Simulation summary

Formula, System, Functional, Wiberg bond index (WBI) for In–O(carboxyl), Smallest In–O(water) Wiberg bond index (WBI), max. WBI(In–OH2)
In(C₂HO₄)(H₂O)₆²⁺ (aq), "pentagonal bipyramidal, singlet, ligand bound by 1 carboxyl O, protonated at carboxyl O; ligand, in any protonation state: oxalate", ωB97M-V/SMD//B3LYP-D4 with no outer waters, 0.33, 0.26, 0.34